Calculated properties

ωB97M-V/SMD//B3LYP-D4 predicts that the solute Y(OH)F(H2O)-OY(OH)2(H2O) in liquid H2O (prior to attack on the bond marked by the dash) has a Y-O Wiberg bond order (bond to the leaving group) of 0.48, an intrinsic atomic orbital charge on the central Y of 1.62 e, an intrinsic atomic orbital charge on the leaving O of -0.84 e, a HOMO energy of -10.507 eV and a LUMO energy (may be a diffuse state) of 0.458 eV.
ωB97M-V/SMD//B3LYP-D4 gives the transition state for hydrolysis of the Y-O bond of the Y(OH)2(H2O)-OY(OH)2(H2O) cluster model of Y2O3 in water (3 further explicit waters, in pure water, hydrolysis; at this point: Y-O breaks) a Y-O Wiberg bond order (bond to the leaving group) of 0.09.
ωB97M-V/SMD//B3LYP-D4 predicts that the second transition state in the aqueous cleavage of the Y-O bond of Y(OH)2(H2O)-OY(OH)2(H2O) (a cluster model of Y2O3) by H3PO4 (3 further explicit waters, etchant at 1 mol/L, a path on which the metal first binds the new group; at this point: Y-O forms and H transfer) has a Y-O Wiberg bond order (bond to the leaving group) of 0.24, an intrinsic atomic orbital charge on the central Y of 1.43 e, an intrinsic atomic orbital charge on the leaving O of -0.73 e and a Y-O Wiberg bond order (forming bond) of 0.18.